Computed values

Mg2Sc2O5 (space group P63/mmc), -1.5% uniaxial strain along [1-100] / DFT-HSE06 / mean transverse strain: 0.521 %
Zr2Si (space group I4/mcm), +1.5% uniaxial strain along [001] / DFT-r2SCAN / mean transverse strain: -0.362 %
NbSn2S5Se (space group P3m1), -2.25% uniaxial strain along [11-20] / r2SCAN+rVV10 / mean transverse strain: 0.569 %
delafossite CuAlO2 (space group R-3m), -2% uniaxial strain along [0001] / DFT-HSE06 / mean transverse strain: 0.499 %
Ti2AlC MAX phase, +1% uniaxial strain along [0001] / DFT-r2SCAN / mean transverse strain: -0.152 %
GeSi8C (space group R3m), -4.5% uniaxial strain along [11-20] / DFT-r2SCAN / mean transverse strain: 1.029 %
zircon-type ScVO4 (space group I41/amd), -2.4% uniaxial strain along [001] / DFT-HSE06 / mean transverse strain: 0.770 %
MgHf4N5 (space group I4/m), -0.75% uniaxial strain along [001] / DFT-r2SCAN / mean transverse strain: 0.130 %
BaMgAgGa (space group R3m), +2.4% uniaxial strain along [0001] / DFT-r2SCAN / mean transverse strain: -0.321 %
wurtzite CdO, +1% uniaxial strain along [11-20] / DFT-PBEsol / mean transverse strain: -0.478 %
CsNaCd2Sb2 (space group P-3m1), +3% uniaxial strain along [1-100] / DFT-r2SCAN / mean transverse strain: -1.016 %
HfNbPtS6 (space group P3m1), +2% uniaxial strain along [11-20] / r2SCAN+D3(BJ) / mean transverse strain: -0.515 %